| Crystal | Symmetry | Method | Remark | Result |
|---|---|---|---|---|
| AgP$_3$Ru$_2$ | No. 31 | r2SCAN+rVV10 | the magnetic order is undecided | maximum local magnetic moment 0.29 Bohr magnetons; magnetization 0.00 T; magnitude of the spin polarization at the Fermi level 0.00 %; energetic preference for ferromagnetism over the lowest-lying alternative ordering -1 meV per magnetic atom |
| Au$_4$O$_4$Zr | No. 166 | r2SCAN | - | formation energy from the elements -0.9 eV/atom |
| Be$_3$Cr$_3$Pt$_3$Ru$_4$V | No. 99 | r2SCAN | - | calculated density 11.55 g/cm^3; decomposition energy (negative if stable) 47 meV/atom; atomisation energy per atom 5.29 eV/atom; DOS at E$_F$ 0.54 per eV per atom |
| AlGaMgO$_4$ | No. 91 | r2SCAN | - | formation energy from the elements -2.8 eV/atom |